First-principles data

B2CO (space group I-42d) / DFT (LDA) / E_form -1.06 eV/atom
PbSbO2I (space group I4mm) / DFT-HSE06 / E_form -1.07 eV/atom
Y2Na2S2TeSe (space group Amm2) / MACE-MPA-0 (machine-learned potential) / E_form -1.60 eV/atom
Sc4SnN2S (space group P-6m2) / DFT-HSE06 / E_form -1.71 eV/atom
In3Al2P2As3 (space group Imm2) / MS0 / E_form -0.41 eV/atom
Ba2RuRhGe2 (space group P-4m2) / vdW-DF-C09 / E_form -0.61 eV/atom
Cd3Zn4Se7 (space group R3) / DFT (LDA) (remark: doubtful: it includes the strain energy of another functional's geometry) / E_form -0.58 eV/atom
Mg2AlGeP (space group P2_1/m) / PBEsol+D3(BJ) (remark: doubtful: it includes the strain energy of another functional's geometry) / E_form -0.30 eV/atom